Computed values

When titanium orthosilicate (TiSiO4) (No. 3) (+4.5% shear strain between [100] and [001]) is calculated with WC (remark: doubtful), the hole effective mass mh* harmonically averaged over directions is 3.089 m_e.

When MoW2NbS8 (No. 187) is calculated with GFN1-xTB (tight binding) (remark: doubtful: it relaxed to a cell whose proportions differ from the given one's by over 8%), the density of states within about 0.4 eV of the Fermi energy is 0.241 states/eV per atom, the Hill shear modulus is 27.16 GPa, the VRH Young's modulus is 70.54 GPa, the second-order elastic constant C11 is 167.4 GPa, the second-order elastic constant C12 is 40.37 GPa and the second-order elastic constant C13 is 14.02 GPa.

We ran PET-OMat-S (machine-learned potential) on Co7Mn (No. 123) (+4.5% uniaxial strain along [100]) and found that its volume per atom is 11.2 Å³/atom.

We ran LAK on a sheet of AsSbSTe2 (+3% biaxial strain in its plane) and found that its electron effective mass is 0.10 m_e.